Calculations on a neutral S vacancy (4-fold site) in U2PdS4 (Fdd2) (28-atom cell) with PBEsol yield a net spin magnetization integrated over the cell of 18 μ_B and a maximum local spin moment of 1.961 μ_B.